Calculations on the loss of one H atom from adsorbed NH$_{3}$ to the Mo(110) surface, leaving NH$_{2}$* and H*, at a (CH$_{3}$)$_{3}$CN precoverage of 1.7 per nm² (in-plane cell area 1.75 nm²) with RPBE//rev-vdW-DF2 (remark: not checked against measurements) yield a reaction energy at infinite separation of the adsorbed species of -0.74 eV.
Calculations on the etch step *Ga + *OH + HF(g) + H2O(g) → *Ga-F + H2O(g) + H2O(g) (HF turning OH into H2O, with H2O as the proton's relay) on OH/H-terminated GaN(10$\bar{1}$0) (one OH per surface Ga, one H per surface N) (simulation cell of 0.99 nm²) with transition-state theory on RPBE//r2SCAN+rVV10 (remark: not checked against measurements; the products lie above the transition state) yield a log10 of the rate constant in s⁻¹ for passage from the adsorbed state through the TS at 25 °C of 6.6, a log10 of the rate constant in s⁻¹ for passage from the adsorbed state through the TS at 250 °C of 9.0 and a log10 of the rate constant in s⁻¹ for passage from the adsorbed state through the TS at 600 °C of 10.3.
Calculations on IrF4 [Fdd2] with rev-vdW-DF2 (remark: open d shells are described poorly without a U) yield a minimum F-F distance of 2.727 Å and a d$_{min}$(F-Ir) of 1.880 Å.
With r2SCAN+rVV10, we obtain for tetragonal P42/nmc Hf$_{0.5}$Zr$_{0.5}$O$_{2}$ co-doped with Sc on 6.25% of cation sites and F on 3.12% of anion sites (unstressed, disorder represented by a single Hf$_{15}$Zr$_{15}$Sc$_{2}$O$_{62}$F$_{2}$ quasirandom cell) a volume/cation of 33.35 Å³.
With HSE06, we obtain for a substitutional fluorine impurity at the oxygen site adjacent to a substitutional nitrogen impurity at the oxygen site in cubic yttrium(III) oxide [#206] (most stable geometry for each charge state) (remark: the pair may not be bound; an unsure charge correction; not checked against measurements) a linear pressure coefficient of ε(+3/+1) − E$_{VBM}$ of -12 meV/GPa and a ∂(E$_{CBM}$ − ε(+3/+1))/∂P of 41 meV/GPa.
With rev-vdW-DF2, we obtain for Al/Ni-terminated NiAl(110) with adsorbed cyclo-CCHCHCHCH a shortest C–Al bond length between adsorbate and surface of 1.99 Å, a shortest C–Ni bond length between adsorbate and surface of 2.09 Å, a longest C–C bond in the adsorbed species of 1.46 Å and an intra-adsorbate C–H bond length of 1.09 Å.
With r2SCAN-D4//ωB97X-D3(BJ), we obtain for the gas-phase DEA reaction CF$_{3}$CH=CHF + e⁻ → CF$_{3}$CHCH + F⁻ (parent molecule: (E)-1,3,3,3-tetrafluoropropene) (remark: not checked against measurements) a thermodynamic energy threshold E$_{thr}$ at 0 K of 1.92 eV.
With transition-state theory with Eckart tunneling on ωB97M-V//ωB97X-D3(BJ), we obtain for SiH$_{3}$N(CH$_{3}$)$_{2}$ + SiH$_{2}$I$_{2}$ → SiH$_{3}$I + SiH$_{2}$IN(CH$_{3}$)$_{2}$ (gas-phase ligand exchange) (remark: not checked against measurements) a base-10 logarithm of the high-pressure-limit probability of reaction per collision at 100 °C of -13.4, a base-10 logarithm of the high-pressure-limit probability of reaction per collision at 200 °C of -12.0, a base-10 logarithm of the high-pressure-limit probability of reaction per collision at 300 °C of -11.0 and a base-10 logarithm of the high-pressure-limit probability of reaction per collision at 400 °C of -10.3.